DFT results

compound, space group, case, functional, average nearest-neighbor distance [Å], z_max − z_min of the slab's atomic positions [Å], shortest interatomic distance [Å]
barium magnesium phosphide (Ba2MgP2), No. 36, "(100) face, 6.6 Å thick film", hybrid DFT (HSE06), 2.760, 4.589, 2.454